{"formula": "Pd12Ti", "sg": "No. 204", "case": "(321) slab", "xc": "r2SCAN", "surface energy [J/m²]": 1.7}
{"formula": "TiLiSiO4", "sg": "No. 62", "case": "(101) slab", "xc": "r2SCAN", "remark": "may be polar", "surface energy [J/m²]": 1.2}
{"formula": "HfTiSe3S", "sg": "Pm", "case": "(102) surface", "xc": "r2SCAN", "surface energy [J/m²]": 0.2}
{"formula": "cesium uranate", "sg": "No. 62", "case": "(110) slab", "xc": "r²SCAN+rVV10", "remark": "perhaps lowered by a distortion", "surface energy [J/m²]": 0.4}
{"formula": "Ni2WTa3", "sg": "No. 42", "case": "(133) slab, no spin", "xc": "r2SCAN", "surface energy [J/m²]": 3.2}
{"formula": "Gd3SiON3H2", "sg": "No. 36", "case": "(130) slab", "xc": "r2SCAN", "surface energy [J/m²]": 1.1}
{"formula": "Cu3Ge2Ta2O12", "sg": "No. 201", "case": "(110) slab", "xc": "r²SCAN+U", "remark": "may be polar", "surface energy [J/m²]": 1.5}
{"formula": "Al2Ni10Y5", "sg": "No. 44", "case": "(141) slab, no spin", "xc": "r2SCAN", "surface energy [J/m²]": 1.6}
{"formula": "MnIrGa", "sg": "P63/mmc", "case": "(11-20) surface", "xc": "r2SCAN", "surface energy [J/m²]": 1.7}
{"formula": "Hf5Mg3O13", "sg": "No. 148", "case": "(11-20) slab", "xc": "r2SCAN", "surface energy [J/m²]": 1.3}
{"formula": "Ni20GaGe2B6", "sg": "Fm-3m", "case": "(100) surface, no spin", "xc": "r2SCAN", "surface energy [J/m²]": 2.3}
{"formula": "Al2TaTi", "sg": "No. 139", "case": "(100) slab", "xc": "PBEsol", "surface energy [J/m²]": 2.0}
{"formula": "TaSc4C4", "sg": "No. 12", "case": "(101) slab", "xc": "r2SCAN", "surface energy [J/m²]": 1.4}
{"formula": "LaBr2Cl", "sg": "No. 11", "case": "(20-1) slab", "xc": "r²SCAN+rVV10", "surface energy [J/m²]": 0.3}
{"formula": "TaHf7Tl3Sb4S24", "sg": "No. 149", "case": "(0001) slab", "xc": "r2SCAN", "surface energy [J/m²]": 0.1}
{"formula": "GaReSi", "sg": "No. 43", "case": "(111) slab", "xc": "r²SCAN+rVV10", "remark": "may be polar", "surface energy [J/m²]": 2.1}
{"formula": "BiAg2BrF4", "sg": "No. 12", "case": "(001) slab", "xc": "r2SCAN", "surface energy [J/m²]": 0.4}
{"formula": "CoLiSi2O6", "sg": "No. 15", "case": "(22-1) slab, no spin", "xc": "r2SCAN", "surface energy [J/m²]": 1.5}
{"formula": "MoAlZnO4", "sg": "No. 115", "case": "(110) slab", "xc": "r2SCAN", "surface energy [J/m²]": 1.7}
{"formula": "TiPd3", "sg": "P63/mmc", "case": "(0001) surface", "xc": "LDA", "surface energy [J/m²]": 1.9}
{"formula": "Nb8Al7MnO31F", "sg": "No. 6", "case": "(120) slab", "xc": "r2SCAN", "surface energy [J/m²]": 1.0}
{"formula": "ZnAgTlGeS4", "sg": "No. 82", "case": "(301) slab", "xc": "r²SCAN+rVV10", "surface energy [J/m²]": 0.4}
{"formula": "B20 PtAl", "sg": "P213", "case": "(100) surface", "xc": "r2SCAN", "surface energy [J/m²]": 1.6}
{"formula": "Ca7Mn8Si17O48", "sg": "P1", "case": "(110) surface", "xc": "r²SCAN+U", "surface energy [J/m²]": 0.8}
{"formula": "ordered W0.5Mo0.5Te0.5Se1.5", "sg": "No. 31", "case": "(120) slab", "xc": "r2SCAN", "surface energy [J/m²]": 1.0}
{"formula": "MgCoSi", "sg": "P4/nmm", "case": "(001) surface, no spin", "xc": "r2SCAN", "surface energy [J/m²]": 0.9}
{"formula": "Co3MnTaSc", "sg": "No. 160", "case": "(01-12) slab", "xc": "r2SCAN", "surface energy [J/m²]": 2.3}
{"formula": "Sc2TaRe3", "sg": "R-3m", "case": "(0001) surface", "xc": "r2SCAN", "surface energy [J/m²]": 2.6}
{"formula": "Al2MnB", "sg": "No. 47", "case": "(001) slab", "xc": "r2SCAN", "surface energy [J/m²]": 1.1}
{"formula": "GeC2N4", "sg": "No. 118", "case": "(221) slab", "xc": "r2SCAN", "surface energy [J/m²]": 0.6}
{"formula": "V5O4", "sg": "No. 12", "case": "(10-1) slab", "xc": "r2SCAN", "surface energy [J/m²]": 1.8}
{"formula": "cadmium silicon phosphide", "sg": "No. 33", "case": "(120) slab", "xc": "r²SCAN+rVV10", "surface energy [J/m²]": 0.9}